Computed values

ordered Hf$_{0.5}$Zr$_{0.5}$O$_{2}$ [Pc, No. 7], H$_\text{i}$, polar orthorhombic phase, Hf and Zr in alternate (001) planes, charge 0, spin 1/2, about C1 symmetry, nucleus: Zr with 7 O at 2.03 to 2.29 Å, 3.55 Å from the atom with the most spin
functional: r2SCAN on HSE06 geometries
remark: hardly checked against measurements for such a metal; this charge is never the stable one; much of the isotropic part may be the PAW potential's error; the isotropic part is numerically unsure by about 3 MHz; the orbital term is left out, and may be large; the isotropic part lacks core polarization; in a test radical the isotropic part was over 25% off the all-electron value
a$_{iso}$(⁹¹Zr): -9.01 MHz

monoclinic ZrO$_{2}$ [P2$_{1}$/c, No. 14], V$_\text{O}$–C$_\text{O}$ complex, charge -1, spin 1/2, on the O site with 4 Zr at a mean 2.21 Å and the O site with 3 Zr at a mean 2.09 Å, about C1 symmetry, nucleus: Zr with 5 O at 2.07 to 2.32 Å and 1 C at 2.10 Å, 3.47 Å from the atom with the most spin
functional: HSE06
remark: hardly checked against measurements for such a metal; much of the isotropic part may be the PAW potential's error; the isotropic part is numerically unsure by about 3 MHz; the orbital term is left out, and may be large; the isotropic part lacks core polarization
a$_{iso}$(⁹¹Zr): -1.82 MHz

alpha-quartz SiO2 [P3221], Zr on Si's site next to a vacancy of O, charge +1, spin 1/2, about C1 symmetry, nucleus: Zr with 3 O at 1.89 Å, part of the defect, 3.03 Å from the atom with the most spin
functional: DD-PBE0 on HSE06 geometries
remark: this charge is never the stable one; the isotropic part is numerically unsure by about 3 MHz; the isotropic part lacks core polarization
a$_{iso}$(⁹¹Zr): -264 MHz

alpha-Al$_{2}$O$_{3}$ [R$\bar{3}$c, No. 167], Zr$_\text{Al}$, charge -1, spin 1, about C3 symmetry, nucleus: Zr with 6 O at 2.12 to 2.23 Å, part of the defect and with the most spin
functional: DD-PBE0 on HSE06 geometries
remark: hardly checked against measurements for such a metal; much of the isotropic part may be the PAW potential's error; the isotropic part is numerically unsure by about 3 MHz; the orbital term is left out, and may be large; the isotropic part lacks core polarization
a$_{iso}$(⁹¹Zr): 151 MHz

diamond cubic Si [Fd-3m], interstitial Zr, charge 0, spin 1, about C3v symmetry, nucleus: Zr with 10 Si at 2.48 to 2.83 Å, part of the defect and with the most spin
functional: r2SCAN on HSE06 geometries
remark: hardly checked against measurements for such a metal; the ground state is unsure; not fully relaxed; much of the isotropic part may be the PAW potential's error; the isotropic part is numerically unsure by about 3 MHz; the orbital term is left out, and may be large; the isotropic part lacks core polarization; in a test radical the isotropic part was over 25% off the all-electron value
a$_{iso}$(⁹¹Zr): 4.01 MHz